First-principles data

[AM05] cubic RuTa₃ (Pm-3n), manganese dopant on a ruthenium site (MnRu), 1 out of 8: density of states within about 0.4 eV of the Fermi level = 0.671 states/eV per atom
[LDA] rhombohedral RuAg₂Br₆ (R-3), nanosheet, layer count 2: work function = 6.35 eV
[optB88-vdW] Sr5Ag2In (Fmmm), neutral In vacancy, 32-atom cell: density of states within about 0.4 eV of the Fermi level = 0.824 states/eV per atom
[r2SCAN] orthorhombic CoW₃B₃ (Cmcm), niobium dopant on a tungsten site (NbW) (15-fold site), 1 out of 18: lattice constant a = 3.172 Å, lattice constant b = 8.426 Å, lattice constant c = 10.74 Å, mean distance from the doped site to its 15 nearest neighbours = 2.619 Å, change in volume per atom = 0.420 %
[r2SCAN] hexagonal PdBaP (P6₃/mmc): volume = 24.4 Å³ per atom
[MACE-MPA-0 (machine-learned potential)] orthorhombic SnNiLaSi (001) surface (Cmcm), thickness t = 6.5 Å: surface energy = 0.86 J/m²
[r2SCAN] Mg2HfZr3N6 (C2/m): density of states within about 0.4 eV of the Fermi level = 0.215 states/eV per atom
[PET-OMat-S (machine-learned potential)] HfV2P (Cmcm): lowest optical phonon at the zone centre (negative if imaginary) = 100.6 cm⁻¹
[r2SCAN] Tl2MnSiSe4 (I-42m), neutral Tl-on-Si antisite, 32-atom cell (remark: not the ground state): net spin moment of the cell = 19 μB, largest spin moment on one atom = 4.374 μB
[PET-OMat-S (machine-learned potential)] trigonal Hg₂K₂AsSb (P3m1) (remark: without LO-TO splitting): highest zone-center phonon frequency = 146 cm⁻¹
[PBEsol] Sc9ZrAl2 (P4/mmm), Ge substituting for Al, 1 in 4: density of states within about 0.4 eV of the Fermi level = 1.305 states/eV per atom
[r2SCAN] hexagonal Al₂Cu₃Y (P6/mmm), neutral antisite copper on the aluminum sublattice (CuAl), 36-atom supercell: mean outward shift of the defect site's first shell of neighbours = -0.006 Å, largest shift of a host atom = 0.141 Å